Task: estimate the r²SCAN+rVV10 result for a Ta atom (bonded to 5 F, and to 2 Ru and Al of the surface) of intact adsorbed TaF5 on pristine RuAl (110) facet (coverage 1.00 per nm²).
Answer: shortest Ta–F bond length 1.87 angstrom, longest Ta–F bond 2.13 angstrom, adsorbate–substrate bond distance d(Ta–Ru) 2.71 angstrom, adsorbate–substrate bond distance d(Ta–Al) 3.16 angstrom and height relative to the topmost heavy atom of the surface before adsorption 2.3 angstrom

Q: What does r²SCAN+rVV10 give for a Ta atom (bonded to 5 F, and to Rh of the surface) of intact adsorbed TaF5 on bare Rh(111) surface (coverage 1.01 per nm²)?
A: The shortest Ta–F bond length is 1.87 angstrom, the longest Ta–F bond is 1.99 angstrom, the adsorbate–substrate bond distance d(Ta–Rh) is 2.65 angstrom and the height relative to the topmost heavy atom of the surface before adsorption is 2.6 angstrom.